Q: What does HSE06 ΔSCF on r2SCAN+rVV10 geometries give for a surface Al atom (bonded to 5 O; 1.2 Å below the adsorbate-free surface's top heavy atom) beside reacted SiI4 (split into I3Si (on Al and O) and I (on Al)) on clean α-Al2O3(0001) surface (coverage 0.73 per nm²) (remark: its lab check passed, but had no case like this; other products may be lower)?
A: The binding energy offset of the aluminum 2p3/2 photoemission peak from the substrate's own peak is -0.15 eV.